First-principles data

| Crystal | Symmetry | Method | Effective mass of electrons along the crystallographic a axis [m₀] | c-axis electron effective mass [m₀] | Electron effective mass m_e* along the b direction [m₀] |
|---|---|---|---|---|---|
| CsRb2AlBi2 | Ibam | r²SCAN+rVV10 | 0.12 | 0.13 | 0.14 |